Calculated properties

ordered In0.5Al0.5O [P63/mmc], Pt_In defect, 1 in 8 / hybrid DFT (HSE06) / computed energy gap between occupied and unoccupied states 0.000 eV / net μ_spin per cell 1 Bohr magnetons / maximum site-projected spin moment 0.139 Bohr magnetons
InB2N3 [P3m1] / revPBE+D3(BJ) / computed energy gap between occupied and unoccupied states 0.000 eV
TiS2, neutral Ti vacancy in a sheet, 48-atom cell / DFT-PBEsol (remark: doubtful: the moment doesn't fit the electron count, so bands are partly filled on this k-mesh) / computed energy gap between occupied and unoccupied states 0.000 eV
zinc-blende indium mononitride / PW91 / computed energy gap between occupied and unoccupied states 0.000 eV
ordered Si0.5Ge0.5 [P-3m1], Ga_Si defect (next to 4 Si), under -1.2% of biaxial strain in the (0001) plane, 1 in 16 / GFN1-xTB (tight binding) / computed energy gap between occupied and unoccupied states 0.000 eV
ordered In0.5Al0.5N [P3m1], C_N defect (next to 4 Al), 25% C / PBEsol0 / computed energy gap between occupied and unoccupied states 0.000 eV
HfGe3O8 [Cmmm], N_O defect (site 1 of 3), 12.5% N / DFT (LDA) / computed energy gap between occupied and unoccupied states 0.714 eV
Ge3Si5 [R3m], As substituting for Ge (site 3 of 3), 1 in 12 / DFT-PBEsol / computed energy gap between occupied and unoccupied states 0.000 eV
MnNiF4 [Cmmm], V_F[0] defect (next to 2 Mn and 1 Ni), 24-atom cell / WC / computed energy gap between occupied and unoccupied states 0.088 eV
CdHg2Se3 [P3m1], V_Hg[0] defect (site 1 of 2), 24-atom cell / hybrid DFT (HSE06) / computed energy gap between occupied and unoccupied states 0.000 eV
Mo4S3Se3Te2 [Pm], V_Te[0] defect (site 1 of 2), 24-atom cell / vdW-DF / computed energy gap between occupied and unoccupied states 0.171 eV
ordered InP0.5As0.5 [P3m1], Ge_In defect (next to 1 As and 3 P), 25% Ge / DFT-PBEsol / computed energy gap between occupied and unoccupied states 0.000 eV
BiSbSeTe2 [P2/m], I_Te defect (next to 2 Bi and 1 Sb), 25% I / DFT-PBEsol / computed energy gap between occupied and unoccupied states 0.000 eV
GaB5As6 [Pmm2], V_B[0] defect (site 3 of 3), 24-atom cell / DFT (LDA) / computed energy gap between occupied and unoccupied states 0.000 eV
MoCrS2Se2 [P3m1], neutral Cr vacancy, 24-atom cell / DFT (LDA) / computed energy gap between occupied and unoccupied states 0.000 eV
tetradymite-type Sb2SeTe2 / DFT (LDA) / computed energy gap between occupied and unoccupied states 0.019 eV